DFT results

With r²SCAN, we obtain for Ba₂PbTiO₆ [P4mm, No. 99] a mean atomic volume of 14.4 Å3/atom.
Calculations on HoCoSb [F-43m, No. 216] with r²SCAN yield a mean atomic volume of 21.3 Å3/atom.